Calculated properties

| formula | space group | system | method | remark | result |
|---|---|---|---|---|---|
| CuH3NCl | #199 | - | HSE06 | - | calculated largest eigenvalue gap in the neighborhood of the Fermi level 3.664 eV; calculated highest occupied to lowest unoccupied eigenvalue gap 3.664 eV |
| HfPt2 | I4/mmm | (101) surface, 12.7 Å film | r2SCAN+SOC | - | density of states within about 0.2 eV of the Fermi energy 0.435 states/eV per atom |
| Rb2TeO2F4 | #87 | neutral missing rubidium atom (v_{Rb}), supercell of 36 atoms | r2SCAN | - | mean outward displacement of first-shell atoms from the defect site 0.132 angstrom; largest host-atom relaxation distance 0.202 angstrom |
| LaScCu4(10-10) surface | #191 | t_film = 3.7 Å | r2SCAN | doubtful | density of states within about 0.2 eV of the Fermi energy 0.860 states/eV per atom |